First-principles data

| crystal | space group | case | functional | remark | ω$_{max}$(Γ) [cm-1] |
|---|---|---|---|---|---|
| Co$_5$As | Cmmm | - | DFT-r2SCAN | doubtful: it relaxed to a cell whose proportions differ from the given one's by over 8%; without LO-TO splitting | 267 |
| double perovskite K$_2$LiAlH$_6$ | - | under 4.5 GPa pressure | DFT-r2SCAN | without LO-TO splitting | 1618 |